{"compound": "Mn2Co4GeSb", "space_group": "R-3m", "method": "DFT-LDA", "spin polarization P close to the Fermi level [%]": -16.73, "largest local spin magnetic moment μ_spin [μ_B]": 3.012}
{"compound": "Co4FePt3", "space_group": "I4/mmm", "method": "DFT (PBEsol)", "remark": "doubtful", "spin polarization P close to the Fermi level [%]": -70.94}
{"compound": "V3SnS8", "system": "2D sheet", "method": "DFT (PBEsol)", "spin polarization P close to the Fermi level [%]": 51.65, "largest local spin magnetic moment μ_spin [μ_B]": 0.890}
{"compound": "Cu2CdSnO4", "space_group": "P-3m1", "system": "(0001) in-plane biaxial strain of +0.75%", "method": "DFT-LDA", "spin polarization P close to the Fermi level [%]": -24.40, "largest local spin magnetic moment μ_spin [μ_B]": 0.144}
{"compound": "Sr2ZrRuO6", "space_group": "I4/m", "system": "(001) in-plane biaxial strain of -4.5%", "method": "DFT-LDA", "spin polarization P close to the Fermi level [%]": -42.87, "largest local spin magnetic moment μ_spin [μ_B]": 0.877}
{"compound": "Fe4Co3Pd", "space_group": "Im-3m", "method": "DFT-LDA", "spin polarization P close to the Fermi level [%]": -60.20, "largest local spin magnetic moment μ_spin [μ_B]": 2.639}
{"compound": "MnCoNi6", "space_group": "P4/mmm", "system": "(001) in-plane biaxial strain of -1.6%", "method": "DFT (PBEsol)", "spin polarization P close to the Fermi level [%]": -65.15, "largest local spin magnetic moment μ_spin [μ_B]": 3.104, "total energy per atom referenced to zero strain [meV atom⁻¹]": 5.779, "direction-averaged in-plane stress σ_ip (positive for tension) [GPa]": -5.136}
{"compound": "Fe5Co2", "space_group": "Fmmm", "system": "+1.6% biaxial strain in the (001) plane", "method": "DFT (PBEsol)", "spin polarization P close to the Fermi level [%]": -20.63, "largest local spin magnetic moment μ_spin [μ_B]": 2.480, "direction-averaged in-plane stress σ_ip (positive for tension) [GPa]": 5.278}
{"compound": "Bi2RuFeO6", "space_group": "R3", "system": "+2% biaxial strain in the (0001) plane, other dimensions held", "method": "DFT (PBEsol)", "spin polarization P close to the Fermi level [%]": 22.20, "largest local spin magnetic moment μ_spin [μ_B]": 3.640, "total energy per atom referenced to zero strain [meV atom⁻¹]": 10.95, "direction-averaged in-plane stress σ_ip (positive for tension) [GPa]": 7.311}
{"compound": "cubic CoZrF6", "method": "DFT (r2SCAN)", "spin polarization P close to the Fermi level [%]": -100, "largest local spin magnetic moment μ_spin [μ_B]": 2.635}
{"compound": "VSSe", "space_group": "P3m1", "system": "(0001) in-plane biaxial strain of +0.8%", "method": "PBE+D3(BJ)", "spin polarization P close to the Fermi level [%]": 1.08, "total energy per atom referenced to zero strain [meV atom⁻¹]": 0.921, "direction-averaged in-plane stress σ_ip (positive for tension) [GPa]": 1.171}
{"compound": "SrCaMn2Bi4", "space_group": "P4mm", "method": "DFT-LDA", "remark": "not the ground state", "spin polarization P close to the Fermi level [%]": -14.67, "largest local spin magnetic moment μ_spin [μ_B]": 3.111}
{"compound": "VO2", "space_group": "I4/m", "method": "DFT (PBE)", "remark": "doubtful: differences from other cells or methods may come from unequal k-meshes, smearings or other settings", "spin polarization P close to the Fermi level [%]": 94.45}
{"compound": "La2Mn3AuSi4", "space_group": "P-4m2", "system": "(001) in-plane biaxial strain of +1.5%", "method": "DFT-LDA", "spin polarization P close to the Fermi level [%]": -16.72, "direction-averaged in-plane stress σ_ip (positive for tension) [GPa]": 1.907}
{"compound": "Mn3Co6Ga2Sb", "space_group": "P-3m1", "method": "DFT (PBEsol)", "remark": "doubtful: the average over energy may be far from the value at the Fermi level itself, and can even change the other way", "spin polarization P close to the Fermi level [%]": 47.89}
{"compound": "CaCu5-type LaNi5", "system": "+3% (11-20) biaxial strain, out-of-plane dimension fixed", "method": "DFT (PBEsol)", "spin polarization P close to the Fermi level [%]": -34.36, "largest local spin magnetic moment μ_spin [μ_B]": 0.342, "direction-averaged in-plane stress σ_ip (positive for tension) [GPa]": 9.071}